- YPd4CuSn2 (R-3m, No. 166): r²SCAN absorption of a small sphere in water (400 to 700 nm) 24 μm²/μm³, absorption of a small sphere in water (700 to 1350 nm) 5.5 μm²/μm³
- UVI6 (C2/m, No. 12): r2SCAN+U+rVV10 mean Bader charge (U) 1.95 e, mean Bader charge (V) 1.22 e, mean Bader charge (I) -0.53 e
- Cu2HfTeSeS (C2/m, No. 12): r²SCAN field gradient Vzz (Se) 10.4 ×10²¹ V/m², field gradient's asymmetry (Se) 0.62, field gradient Vzz (S) -7.39 ×10²¹ V/m², field gradient's asymmetry (S) 0.11, quadrupole coupling size (S) 12.4 MHz, highest NQR line (S) 6.21 MHz
- C16H20Mo6N6NiO22 (P-1, No. 2): r2SCAN+rVV10 field gradient Vzz (Ni) -2.90 ×10²¹ V/m², field gradient's asymmetry (Ni) 0.11, quadrupole coupling size (Ni) 11.4 MHz, highest NQR line (Ni) 5.70 MHz